Task: estimate the PBEsol result for SrSnSe2 (R-3m).
Answer: volume 28.5 Å³ per atom

Q: What does HSE06 give for ordered Cd₀.₅Zn₀.₅Ga₃ (P4/mmm)?
A: The DOS near E_F (about ±0.2 eV) is 0.333 states/eV per atom.

Q: What does r²SCAN give for Ga₂B₄As₃N₃ (P3m1)?
A: The volume is 11.6 Å³ per atom.

Task: estimate the PET-OMAD-S (machine-learned potential) result for In₃Al₂GaP₆ (C2/m).
Answer: E_f -0.13 eV/atom

Q: What does AM05 give for CaMgO2 (Pmmn) (+0.8% biaxial strain in the (001) plane)?
A: The volume is 11.9 Å³ per atom.

Q: What does BEEF-vdW give for ordered W₀.₅Mo₀.₅S₂ (P6̄m2) (-2% uniaxial strain along [11-20])?
A: The energy relative to the unstrained structure is 5.218 meV/atom and the stress along the uniaxial loading direction (positive for tension) is -4.244 GPa.

Q: What does r²SCAN give for Na₂Ge₂O₅ (C2/m)?
A: The E_f is -1.76 eV/atom.

Task: estimate the r²SCAN result for K3RbGe2As4 (Cm) (-1% uniaxial strain along [100]) (remark: without LO-TO splitting).
Answer: top zone-centre optical mode 272 1/cm

Q: What does SevenNet-0 (machine-learned potential) give for InB₃Sb₂As₂ (Amm2) (remark: without LO-TO splitting)?
A: The top zone-centre optical mode is 581 1/cm.

Task: estimate the LDA result for Zr₂SnS₃Se₃ (P3m1) (remark: doubtful: it includes the strain energy of another functional's geometry).
Answer: E_f -1.13 eV/atom

Task: estimate the SCAN result for sulvanite-type Cu3VTe4 (P-43m).
Answer: volume 24.8 Å³ per atom

Task: estimate the PBEsol result for Ca₂Pt₅AuAl₄ (Cmmm).
Answer: E_f -0.95 eV/atom

Q: What does PET-OMAD-S (machine-learned potential) give for In2Ga2AlSb5 (Imm2) (remark: without LO-TO splitting)?
A: The top zone-centre optical mode is 301 1/cm.

Task: estimate the PBEsol result for YMn₂SiP (I4mm).
Answer: calculated band gap 0.00 eV

Task: estimate the PET-OMAD-S (machine-learned potential) result for anti-ThCr2Si2-type La₂BiO₂ (+3.38% shear strain between [001] and [100]) (remark: without LO-TO splitting).
Answer: top zone-centre optical mode 445 1/cm

Q: What does revPBE0 give for BeTe (F-43m)?
A: The volume is 22.7 Å³ per atom.

Task: estimate the PBEsol result for LaAuGe₂ (R3̄m).
Answer: DOS near E_F (about ±0.2 eV) 0.251 states/eV per atom, mean magnitude of the group velocity on the Fermi surface 5.434 10⁵ m/s, Voigt–Reuss–Hill shear modulus 35.63 GPa, Hill-averaged Young's modulus 94.72 GPa, single-crystal elastic constant C11 162.5 GPa and single-crystal elastic constant C12 72.84 GPa

Q: What does r²SCAN give for Sc4As3Se (Cmmm)?
A: The ρ_calc is 4.905 g/cm³, the average nearest-neighbor distance is 2.715 Å, the lattice parameter a is 7.744 Å, the unit-cell edge length b is 10.94 Å, the lattice constant c is 3.866 Å and the Se-site bond length averaged over the 6 nearest neighbours is 2.776 Å.

Task: estimate the r²SCAN result for KMgBO₃ (C2/c).
Answer: static dielectric constant κ 7.0

Task: estimate the r²SCAN result for ZnSiAsP (I2₁2₁2₁).
Answer: ρ_calc 4.109 g/cm³, average nearest-neighbor distance 2.318 Å, lattice parameter a 5.468 Å, unit-cell edge length b 5.506 Å, lattice constant c 10.70 Å and average distance from P to its 4 nearest neighbors 2.325 Å

Q: What does PBEsol give for Ag₂SnSe₃ (Imm2)?
A: The DOS near E_F (about ±0.2 eV) is 0.122 states/eV per atom, the Voigt–Reuss–Hill shear modulus is 12.44 GPa, the Hill-averaged Young's modulus is 34.62 GPa, the Poisson's ratio from the Hill-averaged bulk and shear moduli is 0.392, the longitudinal acoustic velocity (polycrystalline average) is 3.450 km/s and the shear sound speed (polycrystalline) is 1.455 km/s.

Q: What does PET-OMAD-S (machine-learned potential) give for SnPbGe₄S₂Te₄ (Cm) (-1.5% biaxial strain in the (001) plane)?
A: The energy relative to the unstrained structure is 1.777 meV/atom and the average in-plane stress (tensile positive) is -0.732 GPa.

Task: estimate the SCAN+rVV10 result for ordered Si₀.₅Ge₀.₂₅Sn₀.₂₅ (P3m1) (-3% biaxial strain in the (10-10) plane).
Answer: DOS near E_F (about ±0.2 eV) 0.116 states/eV per atom

Task: estimate the WC result for B2 RhGa (Pm-3m).
Answer: calculated band gap 0.00 eV